Simulation summary

At the r2SCAN+rVV10 level, a free-standing (011) film of 8 cation layers cut from polar orthorhombic (Pca21) Hf0.5Zr0.5O2 (polar axis c, Hf and Zr in alternate planes, with 3 × (O added as a peroxide) on each face per 37 Å² cell) (remark: not checked against measurements) shows a layer-averaged bond length for cation layer 7 (layer 1 at the positive polar face) of 2.128 angstrom and a layer-averaged bond length for cation layer 8 (layer 1 at the positive polar face) of 2.155 angstrom.